We ran r2SCAN+rVV10 on reconstructed NH2-bearing α-cristobalite SiO2(101) with F in place of 1.2 NH2 per nm² (1.63 nm² cell) (remark: the surface is metastable, as it has a lower form) and found that its nbb,broken per simulation cell is 0.